{"formula": "GaN(10-10) carrying 8.1 × 10¹⁴ HF cm⁻² on a termination of one OH per top Ga and one H per top N", "case": "removal of one surface atom as GaF3(g), surface area of 0.99 nm² per cell", "xc": "HSE06//r2SCAN+rVV10", "remark": "not checked against measurements; a rebuilt layer, which a real surface needn't reach; an upper bound", "energy of removal at the most favourable site found, using surface ligands where any are needed [eV]": 3.64}
{"formula": "H-saturated Ge(110) (one H bonded to each top Ge atom) after 4.4 H per nm² has been adsorbed", "case": "removal of one surface atom as GeH2(g), surface area of 1.36 nm² per cell", "xc": "rev-vdW-DF2//r2SCAN+rVV10", "remark": "not checked against measurements; a rebuilt layer, which a real surface needn't reach; an upper bound", "energy of removal at the most favourable site found, using surface ligands where any are needed [eV]": 2.01}